First-principles data

orthorhombic EuInLaZn (Imm2) by HSE12s → net magnetic moment μ 1.80 μB per atom
ZnY2 (P4/mmm) by DFT (r2SCAN) → ab-plane electron-phonon resistivity at 300 K 89.64 uOhm cm, c-axis electron-phonon resistivity at 300 K 169.0 uOhm cm, λ 0.550, mean free path of electrons at 300 K 2.350 nm
tetragonal AlCo4Ga5Rh2 (I4/mmm) by PBEsol+DMFT → maximum long-time d-shell magnetic moment in the paramagnetic phase 0.245 μ_B, max. d-shell μ_inst 1.367 μ_B, mass enhancement m*/m 1.511
tetragonal CsF2 (I4/mmm), +5.4% shear strain between [110] and [001] by DFT-PBEsol → DOS near EF (about ±0.2 eV) 0.461 states/eV per atom, average Fermi velocity 4.969 10⁵ m/s, energy difference ΔE with respect to the unstrained lattice 1.860 meV/atom, τ_shear 0.538 GPa
monoclinic Pb5SrTe6 (C2/m), at 4.5 GPa by DFT-PBEsol → lowest optical phonon frequency at Γ (imaginary shown as negative) 32.15 cm^-1
La2Ag4ZnIn3 (Amm2), +4.5% shear strain between [100] and [010] by DFT (r2SCAN) (remark: doubtful) → DOS near EF (about ±0.2 eV) 0.602 states/eV per atom
Li2Ga2S3Se (C2) by SevenNet-0 (machine-learned potential) → V/N 21.4 Å3/atom
orthorhombic Ag2MnSe4Zr (Fmm2) by optPBE-vdW → harmonic mean of the directional hole effective masses 0.824 m_e, maximum local spin moment 4.169 μ_B
trigonal HfSe3TeZr (P3m1) by rev-vdW-DF2 → V/N 26.7 Å3/atom
tetragonal AuIn3Sb4 (I-42m) by WC → DOS near EF (about ±0.2 eV) 0.520 states/eV per atom
monoclinic As2Ca (P2_1/m) by DFT-PBEsol → V/N 22.1 Å3/atom
orthorhombic IrMg3Rh2 (Cmmm) by DFT (LDA) → V/N 14.3 Å3/atom
hexagonal AuIrO2 (P6_3/mmc) by SG4 → V/N 13.0 Å3/atom
tetragonal AgPtW (P4/nmm) by BLYP → enthalpy of formation -0.13 eV atom⁻¹
tetragonal CGe2Sn3 (I-4m2) by hybrid DFT (HSE06) → enthalpy of formation 0.51 eV atom⁻¹
Ag2SnSTe2 (Cmc21) by DFT (r2SCAN) → enthalpy of formation -0.20 eV atom⁻¹
Cd4HgS4Te (Imm2), +1% biaxial strain in the (001) plane by DFT (r2SCAN) → theoretical direct gap Eg,dir 0.696 eV
AlB2Cr2 MAB phase by optB88-vdW+SOC → DOS near EF (about ±0.4 eV) 0.599 states/eV per atom
trigonal CuGa2Pt2 (P-3m1) by TM (remark: doubtful: the cell isn't fully relaxed) → enthalpy of formation -0.43 eV atom⁻¹
rhombohedral CdMgTe4Zn2 (R3m) by DFT (r2SCAN) → harmonic mean of the directional hole effective masses 0.306 m_e
orthorhombic AuLaPbSeTe2 (Cmcm) by PET-OMAD-S (machine-learned potential) → lowest optical phonon frequency at Γ (imaginary shown as negative) 22.57 cm^-1
trigonal Se4Sn3Te2 (P3m1) by optPBE-vdW → enthalpy of formation -0.23 eV atom⁻¹
CaBr2Cl2 (P-1) by DFT (r2SCAN) → harmonic mean of the directional hole effective masses 1.743 m_e, frequency of the highest optical mode at Γ in the computed cell 301.4 cm^-1, alloy formation enthalpy from the P-1 parent compounds CaCl4 and CaBr4 -11.81 meV/atom
triclinic As3GaIn5PSb2 (P1), +1.2% biaxial strain in the (010) plane by DFT (r2SCAN) → unit cell dimension a 6.224 Å, cell parameter along the b axis 6.077 Å, lattice parameter c 9.826 Å, calculated density 5.382 g/cc, mean nearest-neighbour (NN) spacing 2.596 Å, shortest Ga–X distance (X in the first shell) 2.436 Å